Calculations on monoclinic Ba5B4O10F2 (space group C2/c, monoclinic) with r2SCAN yield a net magnetic moment μ of 0.00 μB per atom. Calculations on monoclinic Zr3Hf4N8 (space group C2/m, monoclinic) with r2SCAN yield a net magnetic moment μ of 0.00 μB per atom. Calculations on 2H-ScCuO2 (space group P63/mmc, hexagonal) with r2SCAN yield a net magnetic moment μ of 0.00 μB per atom. Calculations on tetragonal BiPbGa (space group I4mm, tetragonal) with r2SCAN+rVV10 yield a net magnetic moment μ of 0.00 μB per atom. Calculations on Tl3AsO4 (space group P63) with r2SCAN yield a net magnetic moment μ of 0.00 μB per atom. Calculations on Bi2OTe2 (space group P4/nmm) with HSE06+D3 yield a net magnetic moment μ of 0.00 μB per atom. With r2SCAN, we obtain for rhombohedral ZnAu2Li6 (space group R-3m, rhombohedral) a net magnetic moment μ of 0.00 μB per atom. Calculations on tetragonal Co2YGe2 (space group I4/mmm, tetragonal) with PBEsol yield a net magnetic moment μ of 0.00 μB per atom. Calculations on Sc6GeS5 (space group C2/m) with r2SCAN yield a net magnetic moment μ of 0.00 μB per atom. Calculations on orthorhombic Rh4La3P4 (space group Immm, orthorhombic) with r2SCAN yield a net magnetic moment μ of 0.00 μB per atom. With r2SCAN, we obtain for tetragonal Nb2Si (space group I4/mcm, tetragonal) a net magnetic moment μ of 0.00 μB per atom. Calculations on Ca3AlAs3 (space group Pnma) with r2SCAN yield a net magnetic moment μ of 0.00 μB per atom.